Compound; Space group; Functional; Result
Cm2SnI2; P-3m1; r2SCAN+rVV10; net moment 0.00 μB per formula unit
La4RhGe; C2/c; DFT-r2SCAN; formation energy -0.63 eV per atom